Al/Ir-terminated IrAl(110) with one outermost Al atom replaced by Mg by RPBE on rescaled rev-vdW-DF2 geometries (remark: the same calculation in rev-vdW-DF2 missed its lab check on pure metals) → substitution energy of Mg for Al relative to bulk Mg and bulk Al 0.60 eV, segregation energy relative to the equivalent site 4.4 Å below the surface (negative if this site is favored) -0.21 eV
H substituting for one Si atom at a depth of 2.5 Å in Si-terminated tetragonal WSi₂(112), H sits at the side of the vacancy, whose formation is included by RPBE on rescaled rev-vdW-DF2 geometries (remark: the same calculation in rev-vdW-DF2 missed its lab check on pure metals) → substitution energy (H taken from gaseous ½ H2, Si returned to solid Si) 1.77 eV, segregation energy relative to the equivalent site 4.4 Å below the surface (negative if this site is favored) -0.50 eV
Al/Co-terminated CoAl(110) with one Al atom 4.1 Å below the surface replaced by O, O displaced from the lattice site after relaxation by BEEF-vdW on rescaled rev-vdW-DF2 geometries (remark: the same calculation in rev-vdW-DF2 missed its lab check on pure metals) → substitutional formation energy E_f (μ_O from gaseous H₂O minus H₂, μ_Al from bulk solid Al) 4.59 eV
hexagonal MoSi₂(101̄1) surface (Si-terminated) containing one N-on-Mo point defect at a depth of 1.2 Å, N displaced from the lattice site after relaxation by RPBE on rescaled rev-vdW-DF2 geometries (remark: the same calculation in rev-vdW-DF2 missed its lab check on pure metals) → E_subst for N replacing Mo, with μ(N) = E(NH₃, gas) − (3/2)E(H₂, gas) and μ(Mo) = E(solid Mo) per atom 2.10 eV, segregation energy relative to the equivalent site 4.6 Å below the surface (negative if this site is favored) -2.70 eV